{"formula": "the transition state of the gas-phase abstraction Rh(EtCp)(cod) + CH3 → Rh(cyclo[C(CHCH3)CHCHCHCH])(cod) + CH4", "case": "doublet path; cod: 1,5-cyclooctadiene", "xc": "ωB97X-D3(BJ)", "breaking carbon–hydrogen bond distance [angstrom]": 1.28, "Mayer bond order of the scissile carbon–hydrogen bond": 0.55, "forming C–H bond length [angstrom]": 1.42, "MBO(C···H) for the bond being formed": 0.49}
{"formula": "product complex of the gas-phase abstraction Ru(CH2CHCH2)2(cod) + CH3 → Ru(cyclo[CH2CH2CHCHCH2CHCHCH])(CH2CHCH2)2 + CH4", "case": "doublet; cod: 1,5-cyclooctadiene", "xc": "ωB97X-D3(BJ)", "C–H distance (bond broken in the reaction) [angstrom]": 2.74, "carbon-hydrogen bond order from Mayer analysis for the bond that the reaction breaks": 0.02, "C-H internuclear distance for the bond formed in going from reactants to products [angstrom]": 1.10, "MBO(C–H) for the bond formed during the reaction": 0.99}
{"formula": "reactant complex of the gas-phase abstraction Al(CH3CH(CH3)O)(CH3)2 + Cl → Al(CH3CH(CH2)O)(CH3)2 + HCl", "case": "spin-1/2 state", "xc": "ωB97X-D3(BJ)", "C–H distance (bond broken in the reaction) [angstrom]": 1.10, "carbon-hydrogen bond order from Mayer analysis for the bond that the reaction breaks": 0.97, "Cl-H internuclear distance for the bond formed in going from reactants to products [angstrom]": 3.36, "MBO(Cl–H) for the bond formed during the reaction": 0.00}